First-principles data

With r2SCAN+rVV10, we obtain for Tl<sub>3</sub>ScSb<sub>2</sub>S<sub>6</sub> [C2/m] a formation energy of -0.79 eV per atom.

Calculations on the Ti-Cr-Co compound TiCrCo<sub>2</sub> [P4/mmm] with DFT (r2SCAN) yield a formation energy of -0.20 eV per atom.

Calculations on the Sc-Zn-Sn compound Sc<sub>2</sub>Zn<sub>3</sub>Sn [Fmmm] with DFT (r2SCAN) yield a formation energy of -0.46 eV per atom.

Calculations on monoclinic AgIrCl2F4 [C2/m, No. 12] with DFT (r2SCAN) yield a formation energy of -1.27 eV per atom.